Calculated properties

With hybrid DFT (HSE06), we obtain for K substituting for Cs (10-fold site) in Cs3GeF7 (P4/mbm) (16.7% K) a lattice parameter a of 8.444 Å, a cell parameter along the c axis of 6.155 Å, a mean dopant-site bond length (CN = 10) of 3.030 Å and a ΔV_atom/V_atom of -3.607 %. With DFT (r2SCAN), we obtain for gallium aluminum nitride (Ga3AlN4) (Fmm2, #42) a lattice parameter a of 6.317 Å, a lattice parameter b of 12.63 Å and a cell parameter along the c axis of 8.926 Å. Calculations on Ca_Sr in strontium copper oxide (SrCu2O2) (I41/amd, #141) (1 in 6) with DFT (r2SCAN) yield a lattice parameter a of 5.425 Å, a cell parameter along the c axis of 9.739 Å, a mean dopant-site bond length (CN = 6) of 2.503 Å and a ΔV_atom/V_atom of -1.802 %. With DFT (r2SCAN), we obtain for S_N in Ti5Ge3N (P63/mcm, #193) (1 in 4) a lattice parameter a of 7.513 Å, a cell parameter along the c axis of 5.351 Å, a mean dopant-site bond length (CN = 6) of 2.382 Å and a ΔV_atom/V_atom of 2.590 %.